[DFT-PBE] zircon-type CeSiO4: computed least direct gap = 1.49 eV
[DFT-HSE06] Y2NCl3 in C2/c, no. 15: computed least direct gap = 4.98 eV, density = 3.76 g/cm³, energy above competing phases = 7 meV/atom
[r²SCANh] SrCa2Ti2O7 in I4/mmm, no. 139: computed least direct gap = 3.53 eV, density = 4.28 g/cm³, energy above competing phases = 19 meV/atom
[DFT-HSE06] Cs2PdC2 in P-3m1, no. 164: computed least direct gap = 2.65 eV
[DFT-HSE06] ScNp2O6 in Immm: computed least direct gap = 1.69 eV
[DFT-HSE06] CsLiMn2Sb2 in I4mm, no. 107: computed least direct gap = 1.43 eV, density = 4.56 g/cm³
[DFT-HSE06] Sc3PS2Br2 in Immm, no. 71: computed least direct gap = 1.59 eV
[DFT-HSE06] KLa2NbO6 in P21/c: computed least direct gap = 5.30 eV